Calculated properties

4H-CSi, vanadium substitutional on C, polytype 4H, cubic-like (k) C position, uncharged, 3 unpaired e⁻, V displaced on relaxation to an interstitial-like position next to the vacated site, 1E20 defects/cm3 / PBEsol (partly with r²SCAN force constants) + T-matrix and Boltzmann transport (remark: the same calculation in r2SCAN missed its lab check; leaves out scattering by the defect's spin or reorientation; from a small supercell, whose images affect the defect strongly) / ⟨τ_ph-def⁻¹⟩ at 2 THz (mass difference only) 0.17 ns⁻¹ / ⟨τ_ph-def⁻¹⟩ at 3 THz (mass difference only) 1.0 ns⁻¹ / ⟨τ_ph-def⁻¹⟩ at 4 THz (mass difference only) 4.3 ns⁻¹ / ⟨τ_ph-def⁻¹⟩ at 6 THz (mass difference only) 55 ns⁻¹ / ⟨τ_ph-def⁻¹⟩ at 8 THz (mass difference only) 89 ns⁻¹ / ⟨τ_ph-def⁻¹⟩ at 12 THz (mass difference only) 42 ns⁻¹